Calculated properties

- Mn2FeAl in P4mm: r²SCAN (remark: doubtful) density of states within about 0.4 eV of the Fermi level 0.730 states/eV per atom, spin polarisation near the Fermi level -40.08 %, largest spin moment on one atom 3.800 μB
- AuTeH in P1̄, Bi substitutional on Te, 1 in 12: rVV10 density of states within about 0.4 eV of the Fermi level 0.142 states/eV per atom
- Pt3Cu in Cmmm, neutral Pt vacancy (next to 4 Cu and 8 Pt), 32-atom cell: r2SCAN+D3(BJ)-ATM density of states within about 0.4 eV of the Fermi level 0.907 states/eV per atom
- CaCu2GaGe in Imm2, neutral Ge vacancy, 25-atom cell: HSE06 density of states within about 0.4 eV of the Fermi level 0.316 states/eV per atom
- AgPSe in Pnma: HSE06 density of states within about 0.4 eV of the Fermi level 0.066 states/eV per atom
- Ti2RhCuAl8 in P4/mmm, Si substituting for Al (next to 5 Al, 2 Rh and 2 Ti), 1 in 16: HSE06 density of states within about 0.4 eV of the Fermi level 0.334 states/eV per atom
- SnCuCa in Pnma, In substitutional on Sn, 1 in 8: HSE12s density of states within about 0.4 eV of the Fermi level 0.358 states/eV per atom
- Ga₄InP₂Sb₃ in R3m, neutral Ga vacancy (site 1 of 4), 30-atom cell: BLYP density of states within about 0.4 eV of the Fermi level 0.261 states/eV per atom
- BiSc₈Sb₃S₄ in Fmm2: r²SCAN density of states within about 0.4 eV of the Fermi level 0.470 states/eV per atom, energy of mixing from Sc2SbS and Sc2BiS in the Pmmn structure 1.266 meV/atom
- Ir₂B₃ in P6₃/mmc: r²SCAN density of states within about 0.4 eV of the Fermi level 0.227 states/eV per atom
- MoTiSSe₃ in P6̄m2, Sb substitutional on Ti, 1 in 6: SG4 density of states within about 0.4 eV of the Fermi level 0.316 states/eV per atom
- VTi₃Si₂Ge₂ in Pmmm, neutral Ti vacancy (site 3 of 3), 32-atom cell: LDA density of states within about 0.4 eV of the Fermi level 0.709 states/eV per atom
- GaZn₈Ni₆ in R3̄: GGA-PBEsol density of states within about 0.4 eV of the Fermi level 0.514 states/eV per atom, shear modulus (Hill average) 42.41 GPa, Young's modulus (Hill average) 114.8 GPa, elastic constant C11 195.5 GPa, elastic constant C12 112.8 GPa, elastic constant C13 73.11 GPa
- Co₅B₂Si in Fmmm, Fe substitutional on Co (3-fold site), 1 in 20: HSE06 (remark: doubtful: the cells may be in different spin or electronic states, so their differences needn't come from the stated change) density of states within about 0.4 eV of the Fermi level 0.139 states/eV per atom, spin polarisation near the Fermi level 35.23 %, net spin moment of the cell 29 μB, largest spin moment on one atom 2.721 μB
- Ba8IrO2 in P-1, neutral Ba vacancy (11-fold site), 33-atom cell: r²SCAN density of states within about 0.4 eV of the Fermi level 0.851 states/eV per atom
- L12 niobium trialuminide: GGA-PBEsol density of states within about 0.4 eV of the Fermi level 0.549 states/eV per atom
- La₄Ca₂As₃N₂ in I4/mmm, neutral As antisite on the N site, 33-atom cell: r²SCAN density of states within about 0.4 eV of the Fermi level 0.228 states/eV per atom
- B2 rhodium aluminide in Pm3̄m, Mo substitutional on Al, 1 in 16: GGA-PBEsol density of states within about 0.4 eV of the Fermi level 0.501 states/eV per atom, spin polarisation near the Fermi level 16.55 %, largest spin moment on one atom 1.041 μB
- Co₁₅InMn₈Si₈ in F4̄3m: HSEsol density of states within about 0.4 eV of the Fermi level 0.177 states/eV per atom, spin polarisation near the Fermi level 68.96 %, largest spin moment on one atom 3.571 μB
- Ag in Fm-3m: WC (remark: doubtful) density of states within about 0.4 eV of the Fermi level 0.291 states/eV per atom
- G-phase Al₁₂Mn, Cr substitutional on Al, 1 in 24: HSE06 (remark: doubtful: the cells may be in different spin or electronic states, so their differences needn't come from the stated change) density of states within about 0.4 eV of the Fermi level 0.361 states/eV per atom, net spin moment of the cell 9.199 μB
- CuLaCa₂ in P4mm, Au substitutional on Cu, 1 in 8: GGA-PBEsol density of states within about 0.4 eV of the Fermi level 1.141 states/eV per atom
- Zr₆CN in P3̄1c, neutral N interstitial, 32-atom cell: r2SCAN-L density of states within about 0.4 eV of the Fermi level 0.865 states/eV per atom
- CuWTi in P4/nmm: r2SCAN+D3(BJ) density of states within about 0.4 eV of the Fermi level 0.507 states/eV per atom
- Mg4AgIn5 in P4/mmm: MS0 density of states within about 0.4 eV of the Fermi level 0.365 states/eV per atom
- ZnRhSc₂ in Fm3̄m, neutral Zn antisite on the Sc site, 32-atom cell: GGA-PBEsol density of states within about 0.4 eV of the Fermi level 0.624 states/eV per atom
- Zn₃AgBa₄ in Pmm2, neutral Ag vacancy, 32-atom cell: GGA-PBEsol (remark: doubtful: it relaxed to a cell whose proportions differ from the given one's by over 8%) density of states within about 0.4 eV of the Fermi level 0.980 states/eV per atom
- Ca2YCu4Ge4 in C2/m, Sr substituting for Ca, 1 in 6: r²SCAN density of states within about 0.4 eV of the Fermi level 0.393 states/eV per atom
- Ti₂Zr₅N₇ in I4/mmm, Nb substitutional on Ti, 10% Nb: HSEsol density of states within about 0.4 eV of the Fermi level 0.309 states/eV per atom
- GaIn₆Mg₅ in Immm, Cd substitutional on Mg (site 3 of 3), 10% Cd: vdW-DF-cx density of states within about 0.4 eV of the Fermi level 0.382 states/eV per atom
- Sn₅Ge₉ in Imm2, Sb substitutional on Sn (site 3 of 5), 1 in 10: r²SCAN density of states within about 0.4 eV of the Fermi level 0.173 states/eV per atom
- PdAl2 in Fm-3m, Pb substituting for Al, 12.5% Pb: LDA (remark: doubtful) density of states within about 0.4 eV of the Fermi level 0.382 states/eV per atom